{"compound": "Sn3Ge5Se2Te6", "space_group": "Cm", "method": "WC", "remark": "doubtful: it includes the strain energy of another functional's geometry", "ΔEf [eV per atom]": -0.20}
{"compound": "Co2V2O7", "space_group": "C2/c", "method": "PBEsol+DMFT", "largest paramagnetic-state d-shell local moment at long times [μ_B]": 2.807, "largest instantaneous d-shell moment m_inst [μ_B]": 2.848}
{"compound": "NiZrGeAs", "space_group": "P4/nmm, no. 129", "system": "+2.25% [110]/[001] shear strain", "method": "r2SCAN", "magnetic moment [μ_B/atom]": 0.09}
{"compound": "TiRhCoTl", "space_group": "I-4m2", "method": "OFR2", "magnetic moment [μ_B/atom]": 0.00}
{"compound": "C5H4Cl2OS2", "space_group": "C2/c, no. 15", "system": "at the lattice parameters of C5H4Br2OS2", "method": "HSE06+D3(BJ)", "theoretical electronic band gap [eV]": 4.27}
{"compound": "Au2ZnSiS4", "space_group": "Pc, no. 7", "method": "N12", "CBM effective mass [m0]": 0.53}
{"compound": "BaMnNiP2", "space_group": "I-4m2, no. 119", "system": "+3% [001]/[100] shear strain", "method": "HSE06", "theoretical electronic band gap [eV]": 0.00}
{"compound": "Re2MoSe2Te4", "space_group": "P3m1, no. 156", "method": "r2SCAN+rVV10", "magnetic moment [μ_B/atom]": 0.19}